According to r2SCAN+rVV10, lithium peroxide (11-20) grown on rubidium iodate (11-20), fit 2 has a work of separation of 0.727 J/m², a shortest distance across of 1.84 Å and an interface dipole of -0.0885 eV.